bare monoclinic HfO2(-111), reaction HfCl4 → HfCl3* + Cl* (dissociative adsorption), 1.31 nm² cell by HSE06-D3(BJ)//r2SCAN+rVV10 (remark: r2SCAN+rVV10 missed its lab check on barriers; a lower path may exist) -> activation energy from the adsorbed state 0.76 eV, transition state energy with respect to the isolated reactants -2.96 eV, activation energy of the reverse reaction 0.45 eV
W:HfO₂, tetragonal P42/nmc, 6.25% cation-site substitution with 3.12% cation-site vacancies as charge compensation, stress-free, one quasi-random Hf29W2O64 cell by PBEsol (remark: the same calculation in r2SCAN+rVV10 missed its lab check; the tetragonal cell is distorted, and is tetragonal only on average; the cell is held, and may deform if free) -> tr(ε^S)/3 (static, relative) 32.0, minimum principal value of the static relative permittivity tensor at fixed strain 22.1, intermediate principal component of the static permittivity tensor (clamped) 32.0, maximum principal static dielectric constant, strain-clamped 41.8
aqueous-phase reaction between HCl and Si(OH)(NH₂)₂(NHSiH₃) forming SiH₃(NH₂) and SiCl(OH)(NH₂)₂, undissociated molecules at 1 mol/L in pure water, no explicit solvent by DLPNO-CCSD(T)/CBS//B3LYP-D4 plus ωB97M-V/SMD solvation (remark: checked against only a few measurements) -> ΔrG(25 °C) -38.0 kJ/mol
breaking of the Ti-O bond in a cluster model of TiO₂, Ti(OH)₂F-OTi(OH)₃, on reaction with HF₂⁻ in the aqueous phase, 3 further explicit waters, etchant at 1 mol/L, a path on which the metal first binds the new group by PBE0-D3(BJ)/SMD//B3LYP-D4 (remark: this method missed its lab check; the change with temperature is unreliable; the metal has fewer neighbors than in many solids, so may react far more easily than its film; the metal may hold too few waters; ωB97M-V's barriers on metals are below measured ones; forms with a further bridge, which can be much lower, were left out) -> decadic logarithm of the Eyring–Polanyi rate per bond in s⁻¹ at 80 °C with etchant at 1 mol dm⁻³ 4.6
amorphous InGaZnO4, Ga atom (bonded to 4 O; 3.49 Å from the defect) at an O vacancy holding two H (charge 0; as two H on metals; the missing O was bonded to 2 Ga and 1 Zn; nearest metals Ga at 1.7 Å, Ga at 1.9 Å, Zn at 2.0 Å, Zn at 3.8 Å and In at 3.9 Å) by r²SCAN (remark: not checked against measurements; a learned potential made the glass; with the core hole its sign may differ) -> initial-state Ga 1s core-level binding energy shift relative to the Ga average in the defect-free film 0.18 eV, change in the atom's initial-state Ga 1s binding energy on introducing the defect -0.01 eV
Si(100)-(2×1), with one H on each dimer atom, then modified (H replaced by F: 6.8 per nm²), recoil ejection of SiF from the surface, kick along the outward normal to the group SiF as a whole, which has 3 Si-Si bonds to the surface and whose Si lies 1.51 Å below the highest atom, 1.18 nm² cell at 0 K by r²SCAN (remark: Bader's method divides the host's own bonds unreliably) -> q_Bader of the kicked Si (before the kick) 0.82 e, mean Bader charge on the bonded Si neighbors before the kick 0.26 e
iridium, vacancy-assisted diffusion of substitutional Ag on Ir sites, path: the lowest for long-range travel by PBEsol (remark: this method missed its lab check) -> migration volume (positive if pressure raises the barrier) 3.3 Å³, lowest slope of migration energy vs. tensile biaxial strain in the (111) plane among hop orientations -158 meV/%, strain derivative of the migration barrier for biaxial strain in the (111) plane (tensile positive), maximum over orientations -77 meV/%, min. dE_m/dε over orientations (uniaxial stress ∥ [100], tensile ε > 0) -194 meV/%, upper limit over orientations of the slope of hopping barrier versus tensile strain, uniaxial loading along [100] 63 meV/%
dissociation of RhO(acac)* into Rh(acac)* and O* on Rh(111), acac: acetylacetonate by r2SCAN+rVV10//rev-vdW-DF2 (remark: this method puts whole depositions too far uphill; the slab's lower magnetic state isn't used) -> reaction energy relative to isolated adsorbed species, without coadsorbate interactions 0.33 eV
clean TiN(100), bis(ethylcyclopentadienyl)ruthenium adsorbed on a full inhibitor layer of 1,2,4-triazole (bound by triazole → C2H2N3* + ½ H2; 5.6 per nm²), less one molecule per cell,, 1.78 nm² cell by transition-state theory on r2SCAN+rVV10 (remark: not checked against measurements; with estimated vibrations) -> Arrhenius Ea for molecular desorption at 250 °C 0.81 eV, log10 of the pre-exponential factor for molecular desorption in s⁻¹ at 250 °C 18.2, log10 of the first-order rate constant for molecular desorption in s⁻¹ at 150 °C 8.6, log10 of the first-order rate constant for molecular desorption in s⁻¹ at 250 °C 10.5, log10 of the first-order rate constant for molecular desorption in s⁻¹ at 350 °C 11.7
the gas-phase dissociative electron attachment e⁻ + guan → (CH3)2NCNCH(CH3)2 + NiPr⁻, parent molecule: the neutral radical of the N,N'-diisopropyl-2-dimethylamidoguanidinato ligand by r2SCAN-D4//ωB97X-D3(BJ) (remark: not checked against measurements) -> thermochemical threshold at 0 K 2.81 eV
gaseous BCl(NH3), name: amminechloroboron by ωB97M-V without VV10//ωB97X-D3(BJ) -> net dipole moment 5.78 D
the reaction Ti(N(CH3)2)4(g) + 2 SiHCl3(g) → TiSi2(s) + 4 CH3NCH2(g) + 6 HCl(g) by r2SCAN+rVV10//rev-vdW-DF2 (remark: this method missed its lab check, putting depositions too far uphill) -> ΔE_elec of reaction 10.32 eV, Gibbs free energy of reaction at 200 °C and 1 bar partial pressure of each gas 4.94 eV, Gibbs free energy of reaction at 300 °C and 1 bar partial pressure of each gas 3.96 eV, Gibbs free energy of reaction at 400 °C and 1 bar partial pressure of each gas 2.99 eV
ZnCl₂* on Ni(111) by detailed balance with unit sticking on RPBE//rev-vdW-DF2 (remark: the same calculation in rev-vdW-DF2 missed its lab check on binding energies; some starts fell apart, so it may be short-lived) -> log10 of the desorption rate constant in s⁻¹ at 200 °C 10.1, log10 of the desorption rate constant in s⁻¹ at 300 °C 11.0, log10 of the desorption rate constant in s⁻¹ at 400 °C 11.6
adlayer of Cp on Si-terminated hexagonal MoSi2(10-11), 1.78 nm² cell by rev-vdW-DF2 (remark: the surface itself rearranges) -> work function at an adsorbate density of 2.2 nm⁻² 3.84 eV, adsorbate Bader charge, averaged over the adlayer, at 2.2 adsorbates/nm² -1.12 e, work function at an adsorbate density of 2.8 nm⁻² 4.06 eV, adsorbate Bader charge, averaged over the adlayer, at 2.8 adsorbates/nm² -0.99 e, work function at an adsorbate density of 3.4 nm⁻² 4.03 eV, adsorbate Bader charge, averaged over the adlayer, at 3.4 adsorbates/nm² -0.94 e
the aqueous cleavage of the Si-O bond of Si(OSiH3)2(OH)-OSiH3 (a cluster model of SiO2) by water (helped by HF), 3 further explicit waters, etchant at 1 mol/L, associative path by ωB97M-V/C-PCM//B3LYP-D4 (remark: this method missed its lab check) -> G(reactant complex) − G(separated reactants) at 25 °C 30.8 kJ/mol, Gibbs energy of activation Δ‡G for TS1 measured from the isolated reactants (formation of the Si-O bond, 25 °C) 63.1 kJ/mol, G_rel of the intermediate (adduct, 25 °C, separated reactants as reference) 63.9 kJ/mol, relative Gibbs energy of TS2 at 25 °C (Si-O cleavage and 2 H transfers, separated reactants set to zero) 96.0 kJ/mol, G(product complex) − G(separated reactants) at 25 °C 49.7 kJ/mol
gas-phase reaction Ni(dmap)2 → NiH(dmap) + CH3N(CH3)CH2C(CH3)O, dmap: 1-dimethylamino-2-propoxide by rev-vdW-DF2//PBE0-D3(BJ) (remark: not checked against measurements; a ground state's spin is unsure) -> enthalpy change for the reaction at 298 K 257.9 kJ/mol
a-Ta₂O₅ with an OH site density of 4.7 sites/nm², MoO2Cl2 adsorbed on a full inhibitor layer of acetic acid (bound by AcOH + OH* → C2H3O2* + H2O; 3.9 per nm²), less one molecule per cell,, 1.27 nm² cell by transition-state theory on rev-vdW-DF2//r2SCAN+rVV10 (remark: not checked against measurements; one patch of a glass that a learned potential made; the slab has a lower form; with estimated vibrations) -> Arrhenius Ea for molecular desorption at 400 °C 1.44 eV, log10 of the first-order rate constant for molecular desorption in s⁻¹ at 250 °C 4.9, log10 of the first-order rate constant for molecular desorption in s⁻¹ at 400 °C 8.0, log10 of the first-order rate constant for molecular desorption in s⁻¹ at 550 °C 10.0
gaseous bis(cyclopentadienyl)dimethylzirconium (ZrCp2Me2), Zr atom (bonded to 12 C), isolated molecule by r2SCAN on r2SCAN+rVV10 geometries -> ground-state QTAIM charge of Zr 2.09 e, Bader charge on Zr in the core-hole state, including the charge of the hole 1.89 e
layered hexagonal AlN alloyed with In (33.3% of the cation sublattice), flat layers imposed, clamped to the wurtzite phase's (0001) plane at +3% biaxial strain, one quasi-random Al32In16N48 cell by LDA (remark: not checked against measurements) -> lattice parameter a 3.316 angstrom, cell length c 4.614 angstrom
diamond (carbon), O_C–Ge_C, in its lowest form at each charge by HSE06 -> change in defect formation energy at -1.5% volumetric strain under hydrostatic deformation, charge state 0 547 meV, change in defect formation energy at +1.5% volumetric strain under hydrostatic deformation, charge state 0 -535 meV, ΔEf at -2% biaxial strain in the (001) plane, lowest-energy defect orientation, q = 0 645 meV, ΔEf at +2% biaxial strain in the (001) plane, lowest-energy defect orientation, q = 0 -1544 meV, E_form(ε = -1%) − E_form(ε = 0), uniaxial σ ∥ [110], q = 0, lowest-energy orientation 68 meV, E_form(ε = +1%) − E_form(ε = 0), uniaxial σ ∥ [110], q = 0, lowest-energy orientation -497 meV
AlN(0001̄) with adsorbed H, reaction In(CH3)3(g) + H* → In(CH3)2* + CH4(g) (exchange with a surface group; the molecule's C atom bonds to the surface group's H atom, and the rest of the molecule stays on the surface) at a surface N atom, H on three top atoms in four, 1.00 nm² cell by transition-state theory on HSE06-D3(BJ)//r2SCAN+rVV10 (remark: not checked against measurements) -> log10 of the reaction rate per free site in s⁻¹ from the gas at 1 Torr and 1100 °C 2.3, log10 of the reaction rate per free site in s⁻¹ from the gas at 1 Torr and 1350 °C 2.1, log10 of the reaction rate per free site in s⁻¹ from the gas at 1 Torr and 1600 °C 2.0, log10 of the rate constant in s⁻¹ from the adsorbed state at 1100 °C 9.0, log10 of the rate constant in s⁻¹ from the adsorbed state at 1350 °C 9.8, log10 of the rate constant in s⁻¹ from the adsorbed state at 1600 °C 10.4
rock salt AlN with Be on 4.17% of the cation sites and Hf on 4.17% of the cation sites, stress-free, one quasi-random Al44Be2Hf2N48 cell by LDA (remark: not checked against measurements) -> lattice parameter a 4.039 angstrom
reaction cymene* + O* → cyclo[C(CH(CH2)(CH3))CHCHC(CH3)CHCH]* + OH* on Ru(10-15), cymene: p-cymene by harmonic transition-state theory on r2SCAN+rVV10//rev-vdW-DF2 (remark: the same calculation in rev-vdW-DF2 missed its lab check on barriers) -> log10 of the forward rate coefficient in s⁻¹ per surface site at 200 °C, for unit coverages of the reactants -2.4, log10 of the forward rate coefficient in s⁻¹ per surface site at 300 °C, for unit coverages of the reactants 0.3, log10 of the forward rate coefficient in s⁻¹ per surface site at 400 °C, for unit coverages of the reactants 2.2, log10(k_rev/s⁻¹) at 300 °C, per site at unit coverages -0.2
HfCl3 in P63/mcm by r2SCAN+rVV10//rev-vdW-DF2 (remark: not checked against measurements; has imaginary modes; open d shells are described poorly without a U) -> harmonic-phonon reaction enthalpy for formation from solid Hf and Cl₂ gas (298 K, 1 bar) -2.001 eV atom⁻¹